Crystal  Symmetry  Case  Theory  Remark  Result
diamond cubic Si  -  substitutional selenium atom adjacent to a substitutional boron atom, charge 0, spin 1/2, about Cs symmetry, nucleus: Si with 4 Si at 2.36 Å, 8.07 Å from the atom with the most spin, mean of 2 alike  HSE  probably depends on the cell's size; the isotropic part lacks core polarization  ²⁹Si principal hyperfine coupling constant (smallest in magnitude) -13.1 MHz; middle principal silicon-29 HFC value by magnitude -13.1 MHz; ²⁹Si A-tensor eigenvalue of greatest magnitude -14.2 MHz
Nb at the Rh(111)/α-quartz SiO2(0001) coincidence interface with O-terminated SiO2  -  one solute per 0.81 nm² of interface, lattice-matched at 13:4 surface cells with a 13.9° twist, mismatch strain of -1.5% and -1.5% taken up by SiO2  r²SCAN  not checked against measurements; an idealized interface, with no sites tried inside the SiO2; may depend strongly on the coverage  impurity segregation energy from substitutional solution in bulk rhodium, energetically most favourable site (negative if bound) -2.36 eV
amorphous 1:4:1 indium-gallium-zinc oxide  -  Zn atom (neighbours O at 1.92, 1.95 and 2.03 Å; nearest metal Ga at 2.56 Å; 2.07 Å from the defect) at an O vacancy with one H 3.7 Å away (charge 0; as H on metal; the missing O was bonded to 3 Ga; the metals nearest to the vacant site are Ga at 1.5 Å, Zn at 2.1 Å, Ga at 2.6 Å, Ga at 3.1 Å and In at 4.0 Å)  r²SCAN  a learned potential made the glass; this form is never the stable one in HSE06  local s spin magnetization inside the PAW sphere 0.056 electrons; spin-up minus spin-down p occupancy of the atom's PAW sphere 0.066 electrons; local d spin magnetization in the PAW sphere 0.019 electrons
iodine adatom on Si-terminated IrSi(011) (lattice axes b < a < c) bearing 5.1 preadsorbed F atoms per square nanometre  -  supercell area of 1.57 nm²  rev-vdW-DF2  -  adsorbate net charge from Bader charge analysis 0.07 e; adsorption-induced work function shift Δφ -0.24 eV; harmonic ν_max of the adsorbate 133 cm-1
Ir(acac)(CO)2 coadsorbed with preadsorbed O (7.7 per nm²) on Ir(211)  -  1.82 nm² cell, acac: acetylacetonate  rev-vdW-DF2  an adsorbed state may be short-lived; it may split as it lands  longest intra-adsorbate Ir-C bond length 2.12 Å
the reaction BI3* → BI2* + I* on Mo(110)  -  -  harmonic transition-state theory on r2SCAN+rVV10//rev-vdW-DF2  the same calculation in rev-vdW-DF2 missed its lab check on barriers; no saddle, as the path falls straight to the products; a reactant or product has no intact minimum; further bonds break past the saddle  lg(k_fwd/s⁻¹) at 200 °C 13.0; lg(k_fwd/s⁻¹) at 300 °C 13.0; lg(k_fwd/s⁻¹) at 400 °C 12.9; base-10 logarithm of the reactive sticking coefficient at 300 °C 0.0
reaction Rh(acac)(cod)* → Rh(CH3C(O)CHC(CH2)O)(cod)* + H* on Rh(111) precovered with 15.9 Zn per nm²  -  1.57 nm² cell, acac: acetylacetonate, cod: 1,5-cyclooctadiene  r2SCAN+rVV10//rev-vdW-DF2  the same calculation in rev-vdW-DF2 missed its lab check on clean surfaces' barriers; the slab's lower magnetic state isn't used  Ea from the adsorbed reactant 1.16 eV; energy of the activated complex relative to the reactant in the gas phase 0.12 eV
N(CH3)2 adsorbed on Al-terminated D023-ZrAl3(110)  -  -  RPBE//rev-vdW-DF2  the same calculation in rev-vdW-DF2 missed its lab check  formation energy w.r.t. CH4(g) + NH3(g) + H2(g) 1.29 eV
GaInO4Zn  P2/m, No. 10  indium monovacancy adjacent to a nitrogen-for-oxygen substitution, Ga and Zn ordered in rows, charge -1, spin 1/2, on the In site with 6 O at a mean 2.19 Å and the O site with 1 Ga and 3 In at a mean 2.15 Å, about C1 symmetry, nucleus: N with 1 O at 1.35 Å, 1 Ga at 2.00 Å and 1 In at 2.23 Å, part of the defect and with the most spin  HSE  this charge is never the stable one; the sign means little, as η is near 1  ¹⁴N nuclear quadrupole coupling constant -4.71 MHz; quadrupolar asymmetry parameter ηQ 0.90
cubic InP  F-43m, No. 216  manganese-for-indium substitution, charge -1, spin 5/2, about Td symmetry, nucleus: P with 4 In at 2.55 to 2.57 Å, 4.89 Å from the atom with the most spin, mean of 12 alike  DD-PBE0 on HSE06 geometries  the isotropic part lacks core polarization  isotropic hfcc a(³¹P) 0.69 MHz; b(³¹P) (A∥ = a + 2b) 0.25 MHz
amorphous As2Se3  -  reaction As-Se + HCl → As-Cl + H-Se of one molecule with one As-Se bond, at one 2.4 Å bond picked as typical, with the attacked As bonded to 3 Se, and the leaving Se to 1 Se and 1 As at an angle of 97° to the bond  PBE0-D3(BJ) on r2SCAN+rVV10 geometries  not checked against measurements; a learned potential made the glass; includes a lasting rearrangement of the glass  initial-state energy (molecule next to the bond) referenced to the free gas and the bare glass -0.49 eV
diamond(111), with one H on each top C atom  -  ordered monolayer of the alkene C20H40 (C-H* + R-CH=CH2 → C-CH2CH2R*, R = octadecyl), 5.21 molecules per nm², 2 per cell  rev-vdW-DF2  -  n(gauche) for the tail bonds 0 per cell; number of adsorbate–surface bonds averaged over the molecules 1 per molecule; mean bond length from the molecule's C to the surface's C 1.58 Å
HfZrO4  Pc  vacancy of Hf, net spin 1 μB at charge -1 and 0 μB at charge -2  DD-r2SCAN  -  (2-/-) charge transition level above the VBM 2.25 eV; (2-/-) charge transition level below the CBM 4.09 eV
amorphous 5:1:3 indium-gallium-zinc oxide  -  O atom (bonded to 2 In and 1 Ga; 2.79 Å from the defect) at interstitial H (charge +1; as a hydroxyl; nearest metals Zn at 2.4 Å, Ga at 2.4 Å, In at 2.4 Å, In at 2.5 Å and Zn at 2.6 Å)  HSE06 on r2SCAN geometries  such values missed their lab check; a learned potential made the glass  ¹⁷O quadrupole coupling constant (C_Q) 5.66 MHz
β-N4Si3  -  bismuth-for-silicon substitution, charge 0, spin 1/2, about Cs symmetry, nucleus: N with 2 Si at 1.70 Å and 1 Bi at 2.09 Å, 3.32 Å from the atom with the most spin  r2SCAN on HSE06 geometries  this charge is never the stable one; in a test radical the isotropic part was over 25% off the all-electron value  ¹⁴N isotropic hyperfine coupling constant 36.7 MHz; dipolar hyperfine coupling T of ¹⁴N (A∥ = A_iso + 2T) 4.86 MHz
Al2Pt  Fm-3m, No. 225  iodine interstitial, I kicks out one Pt and occupies its site, I2 partial pressure of 1 bar, neglecting compound formation  r2SCAN+rVV10 on rescaled r2SCAN geometries  not checked against measurements; the lowest interstitial has a host atom off its site, which may take a high barrier to reach; in the undisturbed crystal it would dissolve less, bind to vacancies much more strongly and perhaps move faster  log10 of the equilibrium concentration of dissolved I in atoms per host atom at 100 °C -32.1; log10 of the equilibrium concentration of dissolved I in atoms per host atom at 400 °C -19.6; log10 of the equilibrium concentration of dissolved I in atoms per host atom at 800 °C -13.8
amorphous In-Zn mixed oxide with a molar In-to-Zn ratio of 2:1  -  In atom (bonded to 5 O; 3.96 Å from the defect) at interstitial H (charge -1; as H on metal; nearest metals Zn at 1.6 Å, Zn at 1.8 Å, Zn at 2.9 Å, In at 2.9 Å and In at 3.1 Å)  HSE06 on r2SCAN geometries  such values missed their lab check, which had only other elements; a learned potential made the glass; usually not the lowest form at this charge  C_Q(¹¹⁵In) -73 MHz
the reaction SiH3CH3* → CH3* + SiH3* on Si-terminated TaSi2(10-12) precovered with 6.5 I per nm²  -  1.53 nm² cell  r2SCAN+rVV10//rev-vdW-DF2  the same calculation in rev-vdW-DF2 missed its lab check on clean surfaces' barriers; the barrier may be far too high, as the path may not begin at the reactant's lowest pose; the surface itself rearranges; the search may have missed a lower arrangement of the layer; only an estimate, as no saddle converged  energy of the activated complex relative to the reactant in the gas phase 1.60 eV
O vacancy in amorphous In–Sn–Zn–O with a cation ratio In:Sn:Zn of 1:1:1  -  EF − E_CBM = 0, Δμ = 0 with respect to ½O2  HISS  a learned potential made the glass; not checked against measurements; some of its traps are shallow in r2SCAN, and may ionise in a larger cell  standard deviation of the defect formation energy across sites (q = 0) 0.44 eV
a bilayer of GaSe-type In2SSe (Se-In-In-S from the bottom) on GaSe-type In2SSe (S-In-In-Se from the bottom) in AbbA AccA stacking  -  sites lettered from the bottom, anions in capitals  r2SCAN+rVV10  not checked against measurements  energy referenced to the AbbA BaaB stacking configuration 78.50 meV per unit cell; interlayer gap Δz between the interfacial atomic planes 3.849 Å
HfO2(-111) (monoclinic, fluorinated, F coverage 18.3 nm⁻²)  -  surface Hf atom (bonded to 3 O and 4 F, and to S of the adsorbate; 2.1 Å below the adsorbate-free surface's top heavy atom) beside intact adsorbed BuSH, at a coverage of 0.76/nm²  PBEsol ΔSCF on r2SCAN+rVV10 geometries  its lab check passed, but had no case like this; the surface is metastable, as it has a lower form; its calibration, in a metal, may not carry over; a bond of the surface opens; less sure, as electrons probably drifted into a level that the hole pulls down; less sure for a transition metal in a compound  binding energy Eb of the hafnium 4f7/2 level with respect to the vacuum level of the surface without adsorbates (calibrated to one measured line) 24.09 eV
rhombohedral AlLaO3  -  aluminum monovacancy, total magnetization (μB): 3 for q = +2, 2 for q = +1  HSE  the same atoms are lower as another defect; the spin is unsure; from an extrapolated curve; such values missed their lab check  E(q = +2, Req of q = +1) − E(q = +2, Req of q = +2) 1.05 eV; Huang–Rhys factor in charge state +2, starting from the geometry of charge state +1 34
amorphous Hf0.5Zr0.5O2 on amorphous SiO2  -  O atom (bonded to 3 Zr at 2.02 to 2.09 Å; 2.3 Å from the defect's centre; 5.2 Å into the amorphous Hf0.5Zr0.5O2 from the interface) at an O vacancy (charge 0; 5.6 Å into the amorphous Hf0.5Zr0.5O2 from the interface) in a stack  HSE06 ΔSCF  atoms' shifts narrowly missed their lab check; one small model of the interface; includes a wider rearrangement of the stack  O 1s core-electron binding energy shift (ΔCEBE), zeroed at the interior average of the amorphous Hf0.5Zr0.5O2 film without the defect -0.06 eV
α-Al2O3  -  phosphorus-for-aluminum substitution, charge -1, C3 symmetry, atom: the defect's P, with 3 O as neighbours  r²SCAN  -  on-site force constant along the stiffest axis (all other atoms fixed) 12.4 eV/Å²; middle eigenvalue of the on-site force-constant matrix with all other atoms held fixed 12.4 eV/Å²; on-site force constant along the softest direction (all other atoms fixed) 9.21 eV/Å²